## F₆MoNa (001) surface (Fm3̄m), 4.2 Å film
SOGGA results
total magnetic moment per atom: 0.12 μ_B/atom

## Zr5Fe4Rh (P4/mmm), (110) surface, 8.9 Å film
HSE03 results
total magnetic moment per atom: 0.58 μ_B/atom

## CoIr₂Zn (100) surface (I4̄m2), 9.2 Å film
HSE12s results
total magnetic moment per atom: 0.67 μ_B/atom

## BiTeU (101) surface (P4/nmm), 7.8 Å film
DFT-LDA results
total magnetic moment per atom: 0.89 μ_B/atom